Calculated properties

At the HSE06 ΔSCF on r²SCAN geometries level, a Zn atom (neighbours O at 1.81, 1.91 and 1.94 Å; nearest metal Zn at 2.97 Å; 2.58 Å from the defect) at interstitial H (charge +1; as a hydroxyl; nearest metals Ga at 2.5 Å, Ga at 2.5 Å, Zn at 2.6 Å, In at 2.9 Å and In at 3.2 Å) in InGaZnO4 (amorphous, low density, 4.75 g/cm³) (remark: not checked against measurements; a learned potential made the glass; the structure isn't a minimum in HSE06; without the cell's charged background, about 0.2 eV higher per unit of positive charge) shows a Zn 2p chemical shift in binding energy, referenced to the average of all Zn sites in the defect-free film of 0.60 eV.
According to HSE06 ΔSCF on r²SCAN geometries, a Zn atom (neighbours O at 1.88, 1.89 and 1.96 Å; nearest metal Ga at 2.89 Å; 3.06 Å from the defect) at an O vacancy (charge +2; the missing O was bonded to 2 Ga and 2 Zn; nearest metals Ga at 2.5 Å, Zn at 2.6 Å, Zn at 3.0 Å, Ga at 3.1 Å and Zn at 3.1 Å) in amorphous Ga-Zn oxide (Ga:Zn = 1:1) (remark: not checked against measurements; a learned potential made the glass; without the cell's charged background, about 0.2 eV higher per unit of positive charge) has a Zn 2p chemical shift in binding energy, referenced to the average of all Zn sites in the defect-free film of 1.28 eV.
According to r²SCAN ΔSCF, the metal atom (of those within 4 Å) whose 1s level changes most at an O vacancy (charge +2) in a-InZnO (In:Zn = 1:1) (remark: not checked against measurements; a learned potential made the glass; without the cell's charged background, about 0.2 eV higher per unit of positive charge; some sites include a lasting rearrangement of the glass) has an average Zn 2p binding energy shift for 9 sites occupied by Zn, with respect to the Zn average in the defect-free film of 0.47 eV, a Zn 2p binding energy minus its mean value in the defect-free film (minimum over 9 Zn sites) of -0.04 eV, a maximum ΔEB(Zn 2p) over 9 Zn-occupied sites, referenced to the mean for Zn in the defect-free film of 0.91 eV, an avg. ΔBE(Zn 2p) (3 sites bonded to 3 O, vs. mean Zn BE of the defect-free film) of 0.74 eV and an avg. ΔBE(Zn 2p) (6 sites bonded to 4 O, vs. mean Zn BE of the defect-free film) of 0.34 eV.
According to r²SCAN ΔSCF, a Zn atom (neighbours O at 1.90, 1.90, 1.97 and 2.16 Å; nearest metal Zn at 2.99 Å) in amorphous oxide with a metal composition of In:Ga:Zn = 5:1:6 (pristine, quenched model 2) (remark: not checked against measurements; a learned potential made the glass) has a Zn 2p chemical shift in binding energy, referenced to the average of all Zn sites in the defect-free film of -0.04 eV.
According to HSE06 ΔSCF on r²SCAN geometries, a Zn atom (with a share of the trapped electrons; neighbours O at 1.98, 1.98 and 2.01 Å; nearest metal In at 2.62 Å; 5.42 Å from the defect) at interstitial H (charge -1; as a hydroxyl; nearest metals In at 2.6 Å, In at 2.8 Å, In at 2.9 Å, Ga at 3.0 Å and In at 3.1 Å) in amorphous oxide with a metal composition of In:Ga:Zn = 2:2:1 (remark: not checked against measurements; a learned potential made the glass; the structure isn't a minimum in HSE06; metals trap two of the electrons, and in HSE06 such forms are almost never as stable as charge +1; includes a lasting rearrangement of the glass; without the cell's charged background, about 0.2 eV higher per unit of positive charge) has a Zn 2p chemical shift in binding energy, referenced to the average of all Zn sites in the defect-free film of -0.14 eV.
According to LAK ΔSCF on r²SCAN geometries, a metal with a share of the trapped electrons at interstitial H (charge -1; with two electrons trapped on metals) in a-GaZnO (Ga:Zn = 1:5) (remark: not checked against measurements; a learned potential made the glass; without the cell's charged background, about 0.2 eV higher per unit of positive charge; some sites may ionize in a larger cell; most sites include a lasting rearrangement of the glass; most sites are probably less stable than at charge +1) has an average Zn 2p binding energy shift for 12 sites occupied by Zn, with respect to the Zn average in the defect-free film of -0.17 eV, a Zn 2p binding energy minus its mean value in the defect-free film (minimum over 12 Zn sites) of -0.90 eV, a maximum ΔEB(Zn 2p) over 12 Zn-occupied sites, referenced to the mean for Zn in the defect-free film of 0.23 eV, an avg. ΔBE(Zn 2p) (3 sites bonded to 2 O, vs. mean Zn BE of the defect-free film) of 0.20 eV and an avg. ΔBE(Zn 2p) (9 sites bonded to 3 O, vs. mean Zn BE of the defect-free film) of -0.30 eV.
According to r²SCAN ΔSCF, a Zn atom (with a share of the trapped electrons; neighbours O at 1.95, 2.04 and 2.11 Å; nearest metal Zn at 2.48 Å; 1.89 Å from the defect) at an O vacancy holding one H (charge -1; as H on metal; the missing O was bonded to 1 In and 3 Zn; nearest metals Zn at 1.9 Å, Zn at 2.0 Å, Zn at 2.1 Å, In at 2.1 Å and Zn at 3.0 Å) in amorphous In-Zn oxide (In:Zn = 1:3) (remark: not checked against measurements; a learned potential made the glass; it may ionize in a larger cell; metals trap two of the electrons, and in HSE06 such forms are almost never as stable as charge +1; without the cell's charged background, about 0.2 eV higher per unit of positive charge) has a Zn 2p chemical shift in binding energy, referenced to the average of all Zn sites in the defect-free film of -0.04 eV.
At the LAK ΔSCF on r²SCAN geometries level, a Zn atom (neighbours O at 1.95, 1.97, 1.98 and 1.99 Å; nearest metal Zn at 2.85 Å) in amorphous oxide with a metal composition of In:Ga:Zn = 1:1:4 (pristine, quenched model 1) (remark: not checked against measurements; a learned potential made the glass) shows a Zn 2p chemical shift in binding energy, referenced to the average of all Zn sites in the defect-free film of -0.23 eV.
At the LAK ΔSCF on r²SCAN geometries level, a Zn atom (neighbours O at 1.87, 1.96, 1.99 and 2.13 Å; nearest metal Zn at 3.12 Å) in amorphous oxide with a metal composition of In:Ga:Zn = 4:2:3 (pristine, quenched model 6) (remark: not checked against measurements; a learned potential made the glass) shows a Zn 2p chemical shift in binding energy, referenced to the average of all Zn sites in the defect-free film of 0.25 eV.
According to LAK ΔSCF on r²SCAN geometries, a Zn atom (with a share of the trapped electrons; neighbours O at 1.90 and 2.08 Å; nearest metal Zn at 2.73 Å; 2.59 Å from the defect) at an O vacancy holding one H (charge -1; as H on metal; the missing O was bonded to 4 Zn; nearest metals Zn at 1.8 Å, Zn at 1.9 Å, Zn at 2.4 Å, Zn at 2.6 Å and Zn at 3.2 Å) in a-InZnO (In:Zn = 1:5) (remark: not checked against measurements; a learned potential made the glass; it may ionize in a larger cell; metals trap two of the electrons, and in HSE06 such forms are almost never as stable as charge +1; without the cell's charged background, about 0.2 eV higher per unit of positive charge) has a Zn 2p chemical shift in binding energy, referenced to the average of all Zn sites in the defect-free film of -0.24 eV.
At the PBEsol ΔSCF on r²SCAN geometries level, the vacancy-vacancy pair (V_{O}–V_{Zn}) in wurtzite ZnO (charge 0, atom: Zn with 3 O at 1.89 to 1.90 Å, 2.4 Å from the defect) (remark: such values missed their lab check, which had only other elements) shows a Zn 2p core-level shift relative to the perfect crystal of 0.99 eV.
At the LAK ΔSCF on r²SCAN geometries level, a Zn atom (neighbours O at 1.94, 1.99 and 2.01 Å; H at 1.69 Å; nearest metal Zn at 2.59 Å; 1.69 Å from the defect) at interstitial H (charge -1; as H on metal; nearest metals Zn at 1.7 Å, Zn at 1.7 Å, Zn at 2.6 Å, Ga at 2.6 Å and Zn at 3.4 Å) in a-GaZnO (Ga:Zn = 1:2) (remark: not checked against measurements; a learned potential made the glass; usually not the lowest form at this charge; without the cell's charged background, about 0.2 eV higher per unit of positive charge) shows a Zn 2p chemical shift in binding energy, referenced to the average of all Zn sites in the defect-free film of -0.42 eV.
According to HSE06 ΔSCF on r²SCAN geometries, a Zn atom (neighbours O at 1.87, 1.96 and 1.98 Å; H at 1.77 Å; nearest metal Zn at 2.91 Å; 1.72 Å from the defect) at an O vacancy holding one H (charge +1; as H on metal; the missing O was bonded to 1 Ga and 3 Zn; nearest metals Zn at 1.7 Å, Zn at 1.9 Å, Zn at 2.2 Å, Ga at 2.9 Å and Zn at 2.9 Å) in amorphous oxide with a metal composition of In:Ga:Zn = 1:3:6 (remark: not checked against measurements; a learned potential made the glass; without the cell's charged background, about 0.2 eV higher per unit of positive charge) has a Zn 2p chemical shift in binding energy, referenced to the average of all Zn sites in the defect-free film of 0.14 eV.
According to r²SCAN ΔSCF, a Zn atom (neighbours O at 2.01, 2.01, 2.02, 2.13 and 2.43 Å; nearest metal Ga at 3.01 Å; 2.42 Å from the defect) at interstitial H (charge +1; as a hydroxyl; nearest metals Zn at 2.4 Å, In at 2.6 Å, Ga at 2.6 Å, In at 2.7 Å and In at 2.8 Å) in amorphous oxide with a metal composition of In:Ga:Zn = 10:1:1 (remark: not checked against measurements; a learned potential made the glass; without the cell's charged background, about 0.2 eV higher per unit of positive charge) has a Zn 2p chemical shift in binding energy, referenced to the average of all Zn sites in the defect-free film of 0.44 eV.
At the HSE06 ΔSCF on r²SCAN geometries level, a Zn atom (neighbours O at 1.96, 1.97 and 1.98 Å; H at 1.69 Å; nearest metal Ga at 3.27 Å; 1.69 Å from the defect) at interstitial H (charge -1; as H on metal; nearest metals Zn at 1.7 Å, Zn at 2.1 Å, Ga at 2.5 Å, In at 3.2 Å and Zn at 3.4 Å) in amorphous oxide with a metal composition of In:Ga:Zn = 1:3:2 (remark: not checked against measurements; a learned potential made the glass; usually not the lowest form at this charge; without the cell's charged background, about 0.2 eV higher per unit of positive charge) shows a Zn 2p chemical shift in binding energy, referenced to the average of all Zn sites in the defect-free film of -0.43 eV.
At the HSE06 ΔSCF level, a Zn atom (bonded to 4 O at 1.91 to 2.10 Å; 2.7 Å from the defect's centre; 0.4 Å into the amorphous InGaZnO4 from the interface) at an O vacancy with added 2 H (charge +4; 0.8 Å into the amorphous SiO2 from the interface) in a stack of non-crystalline SiO2 layer over a non-crystalline InGaZnO4 underlayer (remark: atoms' shifts narrowly missed their lab check; one small model of the interface; includes a wider rearrangement of the stack; the passivant doesn't stay bonded at the defect) shows a Zn 2p core-level shift with respect to the mean binding energy in the interior of a-InGaZnO4 without the defect of 1.26 eV.
At the HSE06 ΔSCF on r²SCAN geometries level, a Zn atom (neighbours O at 1.93, 1.99 and 2.09 Å; H at 1.72 Å; nearest metal Zn at 2.71 Å; 1.72 Å from the defect) at interstitial H (charge -1; as H on metal; nearest metals Zn at 1.7 Å, Zn at 1.8 Å, Zn at 1.9 Å, Ga at 3.1 Å and Ga at 3.5 Å) in a-GaZnO (Ga:Zn = 2:1) (remark: not checked against measurements; a learned potential made the glass; usually not the lowest form at this charge; includes a lasting rearrangement of the glass; without the cell's charged background, about 0.2 eV higher per unit of positive charge) shows a Zn 2p chemical shift in binding energy, referenced to the average of all Zn sites in the defect-free film of 0.07 eV.
According to r²SCAN ΔSCF, a Zn atom (neighbours O at 1.93, 1.97, 2.04 and 2.04 Å; nearest metal Zn at 2.97 Å; 3.81 Å from the defect) at an O vacancy (charge +2; the missing O was bonded to 2 Ga and 1 Zn; nearest metals Zn at 2.1 Å, Ga at 2.3 Å, Ga at 2.8 Å, Zn at 3.1 Å and In at 3.1 Å) in amorphous oxide with a metal composition of In:Ga:Zn = 2:1:2 (remark: not checked against measurements; a learned potential made the glass; without the cell's charged background, about 0.2 eV higher per unit of positive charge) has a Zn 2p chemical shift in binding energy, referenced to the average of all Zn sites in the defect-free film of -0.16 eV.
At the r²SCAN ΔSCF level, a Zn atom (neighbours O at 1.93, 1.94, 2.02 and 2.04 Å; nearest metal In at 3.08 Å) in amorphous In-Zn oxide (In:Zn = 5:1) (defect-free, quenched sample 1) (remark: not checked against measurements; a learned potential made the glass) shows a Zn 2p chemical shift in binding energy, referenced to the average of all Zn sites in the defect-free film of 0.16 eV.
At the HSE06 ΔSCF on r²SCAN geometries level, a Zn atom (with a share of the trapped electrons; neighbours O at 1.90, 1.94 and 2.19 Å; nearest metal In at 2.72 Å; 1.76 Å from the defect) at an O vacancy holding one H (charge -1; as H on metal; the missing O was bonded to 3 In and 1 Zn; nearest metals Zn at 1.8 Å, In at 1.8 Å, In at 2.2 Å, Zn at 2.9 Å and In at 3.2 Å) in a-InZnO (In:Zn = 2:1) (remark: not checked against measurements; a learned potential made the glass; it may ionize in a larger cell; metals trap two of the electrons, and in HSE06 such forms are almost never as stable as charge +1; without the cell's charged background, about 0.2 eV higher per unit of positive charge) shows a Zn 2p chemical shift in binding energy, referenced to the average of all Zn sites in the defect-free film of -0.04 eV.
According to LAK ΔSCF on r²SCAN geometries, a Zn atom (neighbours O at 1.95, 1.98 and 2.07 Å; H at 1.58 Å; nearest metal Zn at 2.81 Å; 1.58 Å from the defect) at an O vacancy holding one H (charge -1; as H on metal; the missing O was bonded to 1 In and 2 Zn; nearest metals Zn at 1.6 Å, Zn at 1.9 Å, In at 2.0 Å, Zn at 3.0 Å and Zn at 3.1 Å) in amorphous In-Ga-Zn oxide (In:Ga:Zn = 1:1:2) (remark: not checked against measurements; a learned potential made the glass; it may ionize in a larger cell; metals trap two of the electrons, and in HSE06 such forms are almost never as stable as charge +1; without the cell's charged background, about 0.2 eV higher per unit of positive charge) has a Zn 2p chemical shift in binding energy, referenced to the average of all Zn sites in the defect-free film of -0.08 eV.